Computed values

BaSn4Bi2 (space group C2/m)
functional: r²SCAN+rVV10
resistivity times mean free path along worst axis: 21.8 ×10⁻¹⁶ Ω m²

Sc5Pd4Ge6 (space group Immm)
functional: DFT (r2SCAN)
field gradient Vzz (Pd): 5.08 ×10²¹ V/m²
field gradient's asymmetry (Pd): 0.32
quadrupole coupling size (Pd): 81.1 MHz
highest NQR line (Pd): 23.9 MHz